compound & space group & case & theory & remark & result \\
\hline
aniline adsorbed on α-cristobalite SiO2(101) with 4.9 Cl per nm² & - & coverage 0.61 per nm², intact & HSE06-D3//r2SCAN+rVV10 & not checked against measurements & adsorption energy, negative when adsorption is favourable -0.48 eV \\
SiH(NMe2)3 adsorbed on fluorinated rutile SnO2(110), with 4.7 terminal F and 4.7 bridging F per nm² & - & coverage 0.78 per nm², intact & r2SCAN+rVV10 & the gap nearly closes, so it's sensitive to the cell and method; at best metastable, as a reacted form is lower in r2SCAN+rVV10 & nonlocal dispersion component of E$_{ads}$ -0.53 eV \\
wurtzite ZnO & P6$_{3}$mc & S$_{O}$ center, charge +1, spin 1/2, about C1 symmetry, nucleus: O with 4 Zn at 1.96 to 1.98 Å, 3.24 Å from the atom with the most spin & HSE06 hybrid DFT & this charge is never the stable one; not fully relaxed; probably depends on the cell's size; sensitive to the k-mesh & nuclear quadrupole coupling constant of ¹⁷O -1.03 MHz; asymmetry parameter η 0.58; site spin magnetisation (Voronoi-cell integration) 0.031 electrons; s contribution to the site's PAW-sphere spin magnetisation 0.001 electrons; atomic p spin population ρ$_{p}$ (PAW sphere) 0.029 electrons \\
monoclinic HfO2 & P21/c & Zr on Hf's site next to interstitial H, charge 0, spin 1/2, about C1 symmetry, nucleus: O with 3 Hf at 2.13 to 2.26 Å and 1 Zr at 2.17 Å, 2.17 Å from the atom with the most spin & PBEsol on HSE06 geometries & this charge is never the stable one & a$_{iso}$(¹⁷O) 1.51 MHz; ¹⁷O anisotropic HFCC A$_{aniso}$ (A∥ = A$_{iso}$ + 2A_aniso) -6.22 MHz; site spin magnetisation (Voronoi-cell integration) 0.073 electrons \\